Simulation summary

| formula | symmetry | functional | mean electron effective mass [m_e] |
|---|---|---|---|
| BaV(BF4)F6 | Pnma | r²SCAN | 50.00 |